Computed values

A Zn atom (bonded to 4 O; 3.74 Å from the defect) at an O vacancy holding two H (charge +2; as one H on metal and a hydroxyl; the missing O was bonded to 2 Ga and 1 Zn; nearest metals Zn at 1.7 Å, Ga at 1.8 Å, Ga at 3.0 Å, Ga at 3.1 Å and Ga at 3.6 Å) in amorphous Ga-Zn mixed oxide with a molar Ga-to-Zn ratio of 1:1 was studied in LAK on r2SCAN geometries (remark: such values missed their lab check; a learned potential made the glass; includes a lasting rearrangement of the glass), where its quadrupole coupling C_Q of ⁶⁷Zn equals 29.1 MHz.
Within DFT-r2SCAN, a Zn atom (bonded to 4 O; 3.11 Å from the defect) at an O vacancy holding one H (charge -1; as H on metal; the missing O was bonded to 4 Zn; nearest metals Zn at 1.6 Å, Zn at 1.8 Å, Zn at 2.1 Å, Zn at 2.3 Å and Zn at 3.1 Å) in amorphous Ga-Zn mixed oxide with a molar Ga-to-Zn ratio of 1:5 (remark: such values missed their lab check; a learned potential made the glass; it may ionize in a larger cell; metals trap two of the electrons, and in HSE06 such forms are almost never as stable as charge +1) is found to have a quadrupole coupling C_Q of ⁶⁷Zn of 22.7 MHz and a field-gradient asymmetry η of 0.62.
A Zn atom (bonded to 4 O; 3.06 Å from the defect) at an O vacancy (charge +2; the missing O was bonded to 1 In and 3 Zn; nearest metals Zn at 2.4 Å, Zn at 2.5 Å, Zn at 2.7 Å, Zn at 3.1 Å and In at 3.1 Å) in amorphous In-Zn mixed oxide with a molar In-to-Zn ratio of 1:5 was studied in LAK on r2SCAN geometries (remark: such values missed their lab check; a learned potential made the glass; includes a lasting rearrangement of the glass), where its quadrupole coupling C_Q of ⁶⁷Zn equals 26.2 MHz.